LDA gives polar orthorhombic (Pca21) ZrO2 with Sm on 6.25% of the cation sites and compensating vacancies on 1.56% of the O sites (stress-free, one quasi-random Zr30Sm2O63 cell, single domain, axis 1 the long one and 3 along the polarization as counted from fluorite) (remark: not checked against measurements) a C11 of 376 GPa, a C22 of 373 GPa, a C33 of 360 GPa, a C23 of 128 GPa, a C13 of 128 GPa and a C12 of 159 GPa.
LDA gives B-substituted wurtzite GaN (4.17% cation-site substitution) (cell and ions relaxed to zero stress, one Ga$_{46}$B$_{2}$N$_{48}$ SQS cell, single ferroelectric domain) (remark: not checked against measurements) a C11 of 376 GPa, a C12 of 140 GPa, a C13 of 102 GPa, a C33 of 420 GPa and a C44 of 100 GPa.
r²SCAN gives ZrO$_{2}$ (Pca2₁) doped with Ti at 6.25% of the cation sublattice (single-domain (111) epitaxial film at +2% in-plane biaxial strain, single Zr$_{30}$Ti$_{2}$O$_{64}$ SQS, 1 ∥ long axis, 3 ∥ polarization defined relative to the fluorite phase) (remark: not checked against measurements) a C11 of 205 GPa, a C22 of 352 GPa, a C33 of 359 GPa, a C23 of 109 GPa, a C13 of 46 GPa and a C12 of 68 GPa.
r2SCAN+rVV10 gives Gd-substituted wurtzite AlN (8.33% cation-site substitution) ((0001) film, +1% biaxial strain, one Al$_{44}$Gd$_{4}$N$_{48}$ SQS, single-domain) (remark: not checked against measurements) a C11 of 340 GPa, a C12 of 127 GPa, a C13 of 112 GPa, a C33 of 312 GPa and a C44 of 111 GPa.
r2SCAN+rVV10 gives polar orthorhombic (Pca21) Hf0.5Zr0.5O2 with Mg on 6.25% of the cation sites and compensating vacancies on 3.12% of the O sites ((001) film at 0% biaxial strain, one quasi-random Hf15Zr15Mg2O62 cell, single domain, axis 1 the long one and 3 along the polarization as counted from fluorite) (remark: not checked against measurements) a C11 of 349 GPa, a C22 of 386 GPa, a C33 of 394 GPa, a C23 of 132 GPa, a C13 of 107 GPa and a C12 of 141 GPa.
PBEsol gives Sc-substituted wurtzite GaN (16.7% of all cation sites) with neighboring c-plane cation layers filled one by one (no external stress, supercell composition Ga$_{40}$Sc$_{8}$N$_{48}$, one polar domain) (remark: not checked against measurements) a C11 of 306 GPa, a C12 of 123 GPa, a C13 of 105 GPa, a C33 of 320 GPa and a C44 of 69 GPa.
LDA predicts that wurtzite-type AlN with zinc substituted on 25% and titanium on 25% of the cation sites (cell and ions relaxed to zero stress, one Al$_{24}$Zn$_{12}$Ti$_{12}$N$_{48}$ SQS cell, single ferroelectric domain) (remark: not checked against measurements) has a C11 of 311 GPa, a C12 of 149 GPa, a C13 of 136 GPa, a C33 of 258 GPa and a C44 of 82 GPa.
r2SCAN+rVV10 gives polar orthorhombic (Pca21) HfO$_{2}$ with La on 6.25% of the cation sites and compensating vacancies on 1.56% of the O sites (single-domain (111) epitaxial film at -1% in-plane biaxial strain, single Hf$_{30}$La$_{2}$O$_{63}$ SQS, 1 ∥ long axis, 3 ∥ polarization defined relative to the fluorite phase) (remark: not checked against measurements) a C11 of 393 GPa, a C22 of 380 GPa, a C33 of 383 GPa, a C23 of 132 GPa, a C13 of 125 GPa and a C12 of 156 GPa.